2H-SiC, (0001) plane strained biaxially by +1%, remaining dimensions unchanged / DFT-PBE / strain energy per atom 3.744 meV/atom / average of the two in-plane principal stresses (tension taken as positive) 5.681 GPa
anti-NiAs-type NbN / r²SCAN+rVV10 / near-Fermi-level density of states (DOS, window half-width ≈ 0.2 eV) 0.294 states/eV per atom / mean Fermi velocity ⟨v_F⟩ 4.219 10⁵ m/s
ordered Sc0.25In0.25Al0.5N (P2/m), (001) in-plane biaxial strain of +2% / DFT (LDA) / computed minimum direct band gap 1.737 eV
Cu2Se (Pn-3m) / PBEsol+D3 / computed band gap E_g 1.72 eV [measured: Cu2Se (phase not stated): band gap = 1.2 eV]
WS2, ultrathin sheet, +4.8% in-plane biaxial strain / DFT (LDA) / strain energy per atom 70.63 meV/atom / mean in-plane stress (σ_xx + σ_yy)/2 (negative in compression) 7.677 N/m
HfTiSi2 (Pmc21), +1.5% biaxial strain in the (001) plane / DFT-PBE / average volume per atom 16.4 A^3/atom
TaSi4Ge5 (I-4m2) / DFT-PBEsol / average volume per atom 21.9 A^3/atom
MoCrO6, ultrathin sheet, +0.5% in-plane biaxial strain / rSCAN / electron band mass 1.09 m0